With DFT (PBEsol), we obtain for ordered Hf0.5Ti0.5Au (space group P4mm, #99) (pressure: 7.5 GPa) a lowest zone-center optical phonon frequency (negative if imaginary) of 110.2 cm-1.

Calculations on WMoSiN (space group Pmm2, #25) with DFT (PBEsol) yield a lowest zone-center optical phonon frequency (negative if imaginary) of 130.9 cm-1.

Calculations on SrAgO2 (space group P4/mmm, #123) (+1.6% strain along the [001] axis, no transverse cell relaxation) with DFT (r2SCAN) yield a lowest zone-center optical phonon frequency (negative if imaginary) of 97.13 cm-1.

With PET-OMat-S (machine-learned potential), we obtain for HfCuPd3Zn (space group R3m, #160) (at the lattice parameters of HfMn3CuZn) a lowest zone-center optical phonon frequency (negative if imaginary) of -131.8 cm-1.

With DFT (r2SCAN), we obtain for RbAuSe2O8 (space group P-1, #2) a lowest zone-center optical phonon frequency (negative if imaginary) of 41.07 cm-1, an orientationally averaged electronic relative permittivity εr,∞ of 3.216 and a polarization-averaged long-wavelength refractive index of 1.793.

Calculations on MnNi3S4 (space group P-43m, #215) (-2.25% equibiaxial strain in (110), other strain components zero) with DFT (r2SCAN) yield a lowest zone-center optical phonon frequency (negative if imaginary) of 121.9 cm-1.

With optB88-vdW, we obtain for D019 Ti3Sn (space group P63/mmc) a lowest zone-center optical phonon frequency (negative if imaginary) of 82.50 cm-1.

Calculations on Sc2YGaN4 (space group C2/m) with hybrid DFT (HSE06) yield a lowest zone-center optical phonon frequency (negative if imaginary) of -90.94 cm-1.

Calculations on ordered YScSe1.5S0.5 (space group Pm, #6) (-3% equibiaxial strain in (001), other strain components zero) with DFT (PBEsol) yield a lowest zone-center optical phonon frequency (negative if imaginary) of 98.45 cm-1.

Calculations on ordered CdS0.4Se0.6 (space group R3m, #160) ((0001) biaxial strain, ε = -1%) with DFT (PBEsol) yield a lowest zone-center optical phonon frequency (negative if imaginary) of 24.27 cm-1.

Calculations on InGaZnO4 (space group R3m) (-1% uniaxial strain along [0001]) with DFT (r2SCAN) yield a lowest zone-center optical phonon frequency (negative if imaginary) of 90.52 cm-1, a mean phonon thermal conductivity κph at a temperature of 300 K of 21.94 W/(m K), a basal-plane (⊥ c) lattice thermal conductivity at T = 300 K of 24.27 W/(m K) and an orientation-averaged phonon thermal conductivity at 300 K for isotopically pure material of 22.40 W/(m K).

Calculations on ordered GaAs0.8Sb0.2 (space group Imm2, #44) with DFT (r2SCAN) yield a lowest zone-center optical phonon frequency (negative if imaginary) of 57.73 cm-1, a mean phonon thermal conductivity κph at a temperature of 300 K of 23.99 W/(m K) and an orientation-averaged phonon thermal conductivity at 300 K for isotopically pure material of 24.45 W/(m K).

With PET-OMat-S (machine-learned potential), we obtain for V3Fe5 (space group R32, #155) (at the lattice parameters of Mn3Fe5) a lowest zone-center optical phonon frequency (negative if imaginary) of 148.4 cm-1.

With r2SCAN+D3(BJ), we obtain for copper cyanide (space group R3m, #160) (at the lattice parameters of AgCN) (remark: doubtful: it relaxed to a cell whose proportions differ from the given one's by over 8%) a lowest zone-center optical phonon frequency (negative if imaginary) of 194.7 cm-1.

With PET-OMat-S (machine-learned potential), we obtain for MgZn2SSe2 (space group P3m1, #156) (at the lattice parameters of MgCd2SSe2) a lowest zone-center optical phonon frequency (negative if imaginary) of -53.55 cm-1.

With hybrid DFT (HSE06), we obtain for SrPdF6 (space group Fm-3m) (+3% biaxial strain in the (001) plane) a lowest zone-center optical phonon frequency (negative if imaginary) of 27.52 cm-1.

With MACE-MPA-0+D3(BJ) (machine-learned potential), we obtain for Sr2ScAgO4 (space group P4/mmm, #123) a lowest zone-center optical phonon frequency (negative if imaginary) of 57.72 cm-1.

Calculations on KNa2VO4 (space group I-42m) with hybrid DFT (HSE06) yield a lowest zone-center optical phonon frequency (negative if imaginary) of 97.14 cm-1.

Calculations on Mg3Pb4S7 (space group R-3m, #166) with PET-MAD-S 1.6 (machine-learned potential) yield a lowest zone-center optical phonon frequency (negative if imaginary) of 30.68 cm-1.

With PET-OMat-S (machine-learned potential), we obtain for Zr3AgAu5Al3 (space group Imm2, #44) a lowest zone-center optical phonon frequency (negative if imaginary) of 36.30 cm-1.

With DFT (r2SCAN), we obtain for Mn2B2Si (space group Cmmm, #65) (-2.4% equibiaxial strain in (001), other strain components zero) a lowest zone-center optical phonon frequency (negative if imaginary) of 213.4 cm-1.

Calculations on Mg3Y3Zn2Al (space group P-62m, #189) with HSEsol yield a lowest zone-center optical phonon frequency (negative if imaginary) of 99.36 cm-1.

With DFT (r2SCAN), we obtain for lanthanum orthoniobate (space group C2/m, #12) a lowest zone-center optical phonon frequency (negative if imaginary) of -136.0 cm-1, an orientationally averaged electronic relative permittivity εr,∞ of 4.131 and a polarization-averaged long-wavelength refractive index of 2.033. Experimentally, LaNbO4 (fergusonite, C2/c) has a refractive index of 2.094 (single crystal, middle principal value).

With CHGNet 0.3.0+D3(BJ) (machine-learned potential), we obtain for GaSF (space group R3m, #160) (pressure: 2 GPa) a lowest zone-center optical phonon frequency (negative if imaginary) of 102.0 cm-1.